Simulation summary

Crystal	Space group	Theory	Remark	Wavenumber of the lowest-lying optical phonon at the Brillouin zone centre (negative if imaginary) [cm-1]
InSnBi	P3m1, #156	PBEsol	-	16.25
MnAuZn2	I-4m2	PET-OMat-S (machine-learned potential)	-	110.6
Cs2MgI4	I4/mmm, #139	PBEsol	-	32.54
HgZn2Te3	Cc, #9	PBEsol	-	27.60
CaAg2SnS4	I-42m, #121	MACE-MPA-0+D3(BJ) (machine-learned potential)	doubtful: it relaxed to a cell whose proportions differ from the given one's by over 8%	32.89
Nb4GaC2P	P-6m2, #187	PET-OMAD-S (machine-learned potential)	-	101.2
SrZrPdTe3	P21/m, #11	PBEsol	-	42.96
La5AgZn4	P4/mmm, #123	PET-OMat-S (machine-learned potential)	-	35.52
Sr2AgZn	Amm2, #38	PET-OMAD-S (machine-learned potential)	-	85.50
HfMoN	P4/nmm, #129	PBEsol	-	122.9
CuAl2AsSe2	I-4m2	PBEsol	-	60.35
La3FeC3	Cmcm	r2SCAN	doubtful	80.02
WVO4	Pbcn, #60	PBEsol	not the ground state; doubtful	28.59
VAgAl2	P4/mmm, #123	PET-OMat-S (machine-learned potential)	-	71.67
Mg2Pt3Al	Cmmm	PBEsol	-	76.16
Hf2Pt2AlSb	I-42d	PBEsol	-	94.14
HgZn2S2Te	Imm2	Stillinger-Weber (force field)	-	71.69
TiTaW2	Imm2, #44	EAM (force field)	-	103.5
La2IrRhB2N2	P-4m2, #115	PET-OMAD-S (machine-learned potential)	-	37.20
Hf2PtSi2	P4/mbm, #127	PBEsol	-	81.07
Pt2Au3Ag2	C2/m, #12	MACE-MPA-0 (machine-learned potential)	-	50.08
CdSnWO6	P42nm	PET-OMAD-S (machine-learned potential)	-	63.90
BaAg2Al2	I4/mmm, #139	MACE-MPA-0 (machine-learned potential)	-	71.25
Ti2VO4	Fdd2	r2SCAN	doubtful	121.1